Computed values

alpha-quartz SiO2 (P3221), B on Si's site next to interstitial Cu, charge +1, spin 1/2, about C1 symmetry, nucleus: Cu with 3 O at 1.84 to 2.00 Å and 1 B at 2.53 Å, part of the defect and with the most spin by HSE06 (remark: transition-metal guests' couplings missed their lab check; much of the isotropic part may be the PAW potential's error; the orbital term is left out, and may be large) → A_iso(⁶³Cu) 2.96 MHz